First-principles data

PBEsol on HSE06 geometries predicts that a technetium atom occupying a zirconium lattice site (Tc<sub>Zr</sub>) in baddeleyite (ZrO<sub>2</sub>) (charge 0, spin 3/2, about C1 symmetry, nucleus: Zr with 7 O at 2.06 to 2.29 Å, 3.36 Å from the atom with the most spin) (remark: not checked against measurements) has a quadrupole interaction constant eQV_zz/h for zirconium-91 of -27.2 MHz.
PBEsol on HSE06 geometries predicts that the lanthanum–tungsten complex (La<sub>Zr</sub>–W<sub>Hf</sub>) in ordered Hf<sub>0.5</sub>Zr<sub>0.5</sub>O<sub>2</sub> (Pc) (polar orthorhombic phase, Hf and Zr in alternate (001) planes, charge 0, spin 1/2, about C1 symmetry, nucleus: Zr with 7 O at 2.03 to 2.26 Å, 3.48 Å from the atom with the most spin) (remark: not checked against measurements) has a quadrupole interaction constant eQV_zz/h for zirconium-91 of 16.2 MHz.